cubic CoNiZnGe (No. 216), (110) surface, 6.0 Å thick / r2SCAN meta-GGA / vacuum work function 4.84 eV
rhombohedral Nb2Mo3 (No. 166), neutral Mo vacancy (next to 4 Mo and 4 Nb), supercell of 35 atoms / HSE06 hybrid DFT / density of states N(E) averaged over approximately EF ± 0.4 eV 0.545 states/eV per atom
monoclinic chlorothiodithiazyl chloride (No. 4), 2D sheet, 1L nanosheet / HSE03 / theoretical band gap 2.35 eV
tetragonal Ta4Rh5 (No. 139), (100) surface, 8.4 Å thick / HSE06 hybrid DFT / density of states N(E) averaged over approximately EF ± 0.2 eV 0.630 states/eV per atom
monoclinic SrVSi2O7 (No. 11), Al-for-vanadium substitution, on 1 of 4 sublattice sites / r2SCAN meta-GGA / net spin magnetization integrated over the cell 2 μB / largest local spin magnetic moment μ_spin 0.549 μB
ZrS2, (001) film, about 13 Å thick / DFT-LDA / IP 5.96 eV
trigonal Ni2Cu7 (No. 162), neutral Ni vacancy, 27-atom simulation cell, Ni-rich chemical potentials / BEEF-vdW (remark: doubtful: it includes the strain energy of another functional's geometry) / ΔEf 0.98 eV
TiSnS4 (P21/c), (001) surface, 6.1 Å film / DFT (PBEsol) (remark: doubtful: the cells may differ in a second way, such as a distortion that only some of them made, so their differences needn't come from the stated change) / theoretical band gap 0.97 eV
trigonal KNaTeBr6 (No. 149), (11-20) surface, 14.7 Å thick / HSE06 hybrid DFT (remark: doubtful: it includes the strain energy of another functional's geometry) / surface energy σ 0.19 J m⁻²
tetragonal Pd2Al (No. 139), (101) surface, 14.1 Å thick / PET-MAD-S 1.6 (machine-learned potential) / surface energy σ 1.81 J m⁻²
triclinic In2Al2AsSb3 (No. 1), neutral antisite Al on the As sublattice, supercell of 32 atoms / r2SCAN meta-GGA / average nearest-neighbor outward relaxation at the defect site 0.029 Å / largest atomic shift in the host crystal 0.156 Å
monoclinic Ge2PtS2Te2 (No. 12) / rVV10 / G_VRH 22.62 GPa / modulus of elasticity (Hill average) 56.97 GPa / polycrystalline Poisson's ratio ν (Hill average) 0.259
Pb7SnS6Se2 (P-1), neutral Pb vacancy (next to 3 S and 3 Se), 32-atom cell, from the pure elements / r2SCAN meta-GGA / ΔEf 1.37 eV
SnTe5 (P2/m) / r2SCAN meta-GGA / shortest nearest-neighbor distance 2.785 Å
monoclinic Mo2SeTe3 (No. 12) / rev-vdW-DF2 / E_f -0.35 eV atom⁻¹
orthorhombic Ti3Pt2PdZn2Al (No. 38), (010) surface, 19.3 Å thick / r2SCAN meta-GGA / vacuum work function 4.49 eV